{"compound": "antipolar orthorhombic (Pbca) HfO2 with Gd on 6.25% of the cation sites and compensating vacancies on 1.56% of the O sites", "system": "clamped to the polar phase's (001) plane at -3% biaxial strain, in its own lowest orientation, one quasi-random Hf30Gd2O63 cell", "method": "r2SCAN+rVV10", "mean Bader charge of Gd [e]": 2.20, "mean Bader charge of Hf [e]": 2.72, "mean Bader charge of O [e]": -1.36}